| Formula | System | Theory | Remark | Segregation energy, E_seg, with the solute at an interstitial site in bulk Al3Sc as reference (negative for attraction) [eV] |
|---|---|---|---|---|
| interstitial O at the Σ11 (113)[1-10] symmetric tilt grain boundary in L12 Al3Sc | most stable interstitial site, one solute atom per 1.11 nm² | r²SCAN | not checked against measurements | -1.13 |
| interstitial B at the coincidence interface of Al3Sc(111) with two sheets of graphene | most stable interstitial site, one solute atom per 0.87 nm², matched at 3:16 surface cells, rotated by 30°, graphene strained by 1.8% and 1.8% | r2SCAN+rVV10 | not checked against measurements; an idealized interface, with no sites tried inside the graphene | -0.98 |